First-principles data

crystal, case, functional, remark, result
F-43m GaAs host with thallium incorporated at 3.12% of the gallium lattice positions (6.9×10²⁰ cm⁻³), "periodic charge-neutral doping, pristine r2SCAN lattice constants, SOC not included", r2SCAN meta-GGA, the same calculation in HSE06 missed its lab check, computed change in the gap between the host-like VBM and CBM on doping -0.040 eV
F-43m CdTe host with aluminum incorporated at 6.25% of the cadmium lattice positions (9.0×10²⁰ cm⁻³), "periodically repeated neutral impurity, at the pure host's r2SCAN+rVV10 lattice constants, SOC not included", TASK on r2SCAN geometries, the same calculation in HSE06 missed its lab check, computed change in the gap between the host-like VBM and CBM on doping -0.034 eV
heavily C-doped Si3Ge (P-4m2) with 0.521% substitution on the Si sublattice (1.9×10²⁰ cm⁻³), "ordered alloy, neutral-dopant supercell, site adjacent to 4 Si atoms, cell held at the pristine r2SCAN lattice, -42m point symmetry at the site, spin-orbit coupling omitted", r2SCAN meta-GGA, "the same calculation in HSE06 missed its lab check; another form is close in energy, and other methods may prefer it", computed change in the gap between the host-like VBM and CBM on doping -0.006 eV
cubic BN (F-43m) with Ge on 6.25% of the B sites (5.3×10²¹ cm⁻³), "periodic array of neutral dopants, at the undoped r2SCAN lattice, no spin-orbit coupling", HSE06 on r2SCAN geometries, this method missed its lab check, computed change in the gap between the host-like VBM and CBM on doping -0.432 eV
BP (F-43m) with Si on 6.25% of the B sites (2.7×10²¹ cm⁻³), "periodic array of neutral dopants, at the undoped r2SCAN lattice, no spin-orbit coupling", TASK on r2SCAN geometries, the same calculation in HSE06 missed its lab check, computed change in the gap between the host-like VBM and CBM on doping -0.128 eV
"γ-polytype InSe (R3m) where As occupies 2% of the Se sites, dopant density 3.4 × 10²⁰ cm⁻³", "bulk layered material, dopants in the neutral charge state, periodically repeated, on the site beside 3 In below the midplane of its layer (along z), pristine-host r2SCAN+rVV10 cell, 3m point symmetry, without SOC", LAK on r2SCAN+rVV10 geometries, "the same calculation in HSE06 missed its lab check; another form is close in energy, and other methods may prefer it", computed change in the gap between the host-like VBM and CBM on doping -0.066 eV
"AlN:S (P63mc, [S] = 3.0×10²¹ cm⁻³, 6.25% of N sites)", "periodic charge-neutral doping, pristine r2SCAN lattice constants, SOC not included", HSE06 on r2SCAN geometries, not checked against measurements; other states lie between the host-like edges, computed change in the gap between the host-like VBM and CBM on doping 0.015 eV; computed gap between occupied and unoccupied bands of the doped supercell at the sampled k-points 1.454 eV
heavily Mg-doped GaAlAs2 (P-4m2) with 6.25% substitution on the Ga sublattice (6.8×10²⁰ cm⁻³), "ordered-alloy model without spin-orbit coupling, periodic arrangement of neutral dopant atoms, undoped bulk r2SCAN cell dimensions", HSE06 on r2SCAN geometries, this method missed its lab check, computed change in the gap between the host-like VBM and CBM on doping -0.005 eV
F-43m CdTe host with nitrogen incorporated at 1.56% of the tellurium lattice positions (2.3×10²⁰ cm⁻³), "periodically repeated neutral impurity, at the pure host's r2SCAN+rVV10 lattice constants, SOC not included", TASK on r2SCAN geometries, the same calculation in HSE06 missed its lab check, computed change in the gap between the host-like VBM and CBM on doping -0.152 eV
"c-SrTiO3:Ce (Pm-3m) with Ce_Ti on 6.25% of Ti sites, 1.0×10²¹ cm⁻³", "periodic charge-neutral doping, pristine r2SCAN lattice constants, SOC not included", HSE06 on r2SCAN geometries, this method missed its lab check; forms that distort the whole host were lower, computed change in the gap between the host-like VBM and CBM on doping 0.108 eV
heavily Sn-doped InAlP2 (P-4m2) with 6.25% substitution on the In sublattice (6.8×10²⁰ cm⁻³), "ordered-alloy model without spin-orbit coupling, periodic arrangement of neutral dopant atoms, undoped bulk r2SCAN cell dimensions", LAK on r2SCAN geometries, not checked against measurements; its carriers are neither clearly free nor bound, computed change in the gap between the host-like VBM and CBM on doping -0.029 eV
GaN (P63mc) with Al on 1.39% of the Ga sites (6.1×10²⁰ cm⁻³), "periodic array of neutral dopants, at the undoped r2SCAN lattice, no spin-orbit coupling", TASK on r2SCAN geometries, the same calculation in HSE06 missed its lab check, computed change in the gap between the host-like VBM and CBM on doping 0.025 eV